Calculated properties

Calculations on the (100) surface plane of CaPb<sub>3</sub>Se<sub>4</sub> [Pm-3m] with r2SCAN+rVV10 yield a specific surface energy of 0.41 J m-2. With r2SCAN, we obtain for the (101) surface of Ba3SrLa4V8O24 [P4/mmm] (remark: may be polar) a specific surface energy of 1.32 J m-2. With r2SCAN+rVV10, we obtain for the (312) surface of LiMo4Co5Ge5 [I-4] (no spin) (remark: may be polar) a specific surface energy of 2.71 J m-2. With r2SCAN, we obtain for the (140) surface plane of H<sub>2</sub>Mo<sub>4</sub>N [Pbam] a specific surface energy of 2.34 J m-2. With r2SCAN, we obtain for the (22-1) surface plane of boron trisulfide [Cm] (remark: may be polar) a specific surface energy of 0.34 J m-2. With r2SCAN+rVV10, we obtain for the (001) surface plane of C<sub>13</sub>Sb<sub>2</sub>H<sub>2</sub>Br<sub>6</sub> [P-1] a specific surface energy of 0.13 J m-2. With r2SCAN, we obtain for the (012) surface plane of LuN<sub>3</sub>Re [Pnma] a specific surface energy of 1.42 J m-2. Calculations on the (331) surface plane of cubic Laves phase CaNi<sub>2</sub> with r2SCAN (remark: perhaps lowered by a distortion) yield a specific surface energy of 1.23 J m-2. Calculations on the (111) surface plane of Ag<sub>2</sub>CdS<sub>3</sub>SeSi [Cm] with r2SCAN yield a specific surface energy of 0.40 J m-2. With r2SCAN, we obtain for the (001) surface plane of Ca<sub>5</sub>Mn<sub>8</sub>O<sub>24</sub>Sr<sub>3</sub> [Pm] a specific surface energy of 1.35 J m-2. Calculations on the (130) surface plane of hollandite-type KO<sub>8</sub>Ru<sub>4</sub> with r2SCAN yield a specific surface energy of 1.12 J m-2. Calculations on the (110) surface plane of BiBr<sub>6</sub>Fr<sub>2</sub>Na [Fm-3m] with r2SCAN yield a specific surface energy of 0.16 J m-2. With r2SCAN+rVV10, we obtain for the (01-12) surface plane of Al<sub>2</sub>C<sub>2</sub>Mg<sub>2</sub>S [R-3m] a specific surface energy of 1.46 J m-2. Calculations on the (100) surface of CsAgMoS4 [P4/n] with r2SCAN+rVV10 yield a specific surface energy of 0.21 J m-2. Calculations on the (20-1) surface plane of Co<sub>2</sub>Li<sub>3</sub>N<sub>6</sub>YZr<sub>2</sub> [Cm] with r2SCAN (remark: may be polar) yield a specific surface energy of 0.87 J m-2. With r2SCAN, we obtain for the (0001) surface plane of trimanganese silicide [P6<sub>3</sub>/mmc] a specific surface energy of 1.59 J m-2.